DFT results

| crystal | space group | case | theory | remark | result |
|---|---|---|---|---|---|
| GeTe2 | - | (001) surface slab, ~12 Å thick | HSE | doubtful: this k-mesh is coarse for a metal | ionization potential 5.53 eV |
| rhombohedral CdInAsS (11-20) | #160 | slab thickness = 10.6 Å | r²SCAN+SOC | doubtful: it includes the strain energy of another functional's geometry | surface energy γ 0.50 J m-2 |
| orthorhombic V-Ru compound V3Ru5 (100) | #55 | slab thickness = 7.8 Å | HSE | - | calculated E_gap 0.00 eV |
| AuAsTe | - | (010) surface slab, around 8 Å in thickness, indices relative to the ordered structure's axes, outermost As exchanged for Bi | HSE03 | - | workfunction 4.30 eV |
| monazite-type CaSeO4 | - | N_O (site 4 of 4), 1/16 substitution | r²SCAN | doubtful | calculated max. energy gap near EF 2.041 eV |
| α-PbO2-type GeO2 | - | Pt_Ge, 1/16 substitution | GGA-PBEsol | - | substitutional energy 3.66 eV |
| monoclinic cesium iodide (CsI2) | #12 | - | CAM-B3LYP | doubtful: the step to a band edge, which was taken from another method's bands, may not hold here | calculated E_gap 4.92 eV |
| Sn5Se6 | C2/m | - | HISS | - | mean density of states in a window of roughly ±0.4 eV centred on EF 0.317 states/eV per atom |